Calculated properties

MgHg2Te3 (magnesium mercury telluride) in Imm2, #44 by DFT-r2SCAN -> harmonic mean of the directional hole effective masses 0.162 m_0
Ca3V2O8 in C2/m by DFT-r2SCAN (remark: without LO-TO splitting) -> highest Γ-point phonon frequency 932 cm⁻¹
SrAsH in P21/m, #11, -0.8% (010) biaxial strain by PET-OMAD-S (machine-learned potential) -> strain energy Es 0.535 meV/atom, average in-plane stress (tensile positive) -0.514 GPa
barium metavanadate in C2/m, #12 by DFT-HSE06 -> calculated lowest direct band-gap energy E_dir 4.505 eV
ordered LaTa0.5Nb1.5Rh2 in C222, #21 by DFT-PBEsol -> softest optical mode frequency at q = 0 (negative if unstable) 68.99 cm⁻¹
molybdenum disulphide in P42/mnm, #136 by DFT-r2SCAN -> softest optical mode frequency at q = 0 (negative if unstable) -52.21 cm⁻¹
HfTiSi (hafnium titanium silicide) in P-62m, #189 by mBEEF -> average volume per atom 16.8 Å3/atom
Ta2MoN3 in R32, +1% uniaxial strain along [0001] by HISS -> density of electronic states g(E) within roughly 0.2 eV on either side of the Fermi level 0.308 states/eV per atom, strain energy Es 2.641 meV/atom, uniaxial stress σ (positive in tension) 7.914 GPa